We ran CCSD(T)//ωB97X-D3(BJ) on the gas-phase dissociative ionization e⁻ + SiCl2(NHtBu) → SiCl2⁺ + NHtBu + 2 e⁻ (remark: not checked against measurements) and found that its thermochemical threshold Eth(0 K) is 12.18 eV. When the gas-phase ion-pair formation e⁻ + SbH2(NEt2) → SbH2⁻ + NEt2⁺ (rearranged) + e⁻ is calculated with r2SCAN-D4//ωB97X-D3(BJ) (remark: not checked against measurements), the thermochemical threshold Eth(0 K) is 5.72 eV. When the gas-phase dissociative electron attachment e⁻ + AsMe2(NEtMe) → AsMe2 + NEtMe⁻ is calculated with CCSD(T)//ωB97X-D3(BJ) (remark: not checked against measurements), the thermochemical threshold Eth(0 K) is 1.85 eV. We ran PBE0-D3(BJ)//ωB97X-D3(BJ) on the gas-phase dissociative ionization e⁻ + SbCl2(OiPr) → SbCl2⁺ + OiPr + 2 e⁻ (remark: not checked against measurements) and found that its thermochemical threshold Eth(0 K) is 11.37 eV. We ran CCSD(T)//ωB97X-D3(BJ) on the gas-phase dissociative ionization e⁻ + AlMe2(CH2Ph) → AlMe(CH2Ph) + CH3⁺ + 2 e⁻ (remark: not checked against measurements) and found that its thermochemical threshold Eth(0 K) is 13.35 eV. When the gas-phase ion-pair formation e⁻ + W(CO)4(py) → W(CO)3(py)⁻ + CO⁺ + e⁻ (py: pyridine) is calculated with r2SCAN-D4//ωB97X-D3(BJ) (remark: not checked against measurements), the thermochemical threshold Eth(0 K) is 13.94 eV. We ran CCSD(T)//ωB97X-D3(BJ) on the gas-phase dissociative electron attachment e⁻ + MoEtCl4 → MoEtCl3⁻ + Cl (remark: not checked against measurements; a large triples correction) and found that its thermochemical threshold Eth(0 K) is -0.14 eV. We ran r2SCAN-D4//ωB97X-D3(BJ) on the gas-phase dissociative ionization e⁻ + TeMe(OSiMe3) → Te(OSiMe3)⁺ + CH3 + 2 e⁻ (remark: not checked against measurements) and found that its thermochemical threshold Eth(0 K) is 9.81 eV.